Task: estimate the SevenNet-l3i5 (machine-learned potential) result for tetragonal MgKRbGeO4 in I-4, #82.
Answer: shear modulus (Hill average) 19.05 GPa, Young's modulus (Hill average) 51.15 GPa, elastic constant C11 111.7 GPa, elastic constant C12 24.25 GPa, elastic constant C13 46.06 GPa and elastic constant C33 53.65 GPa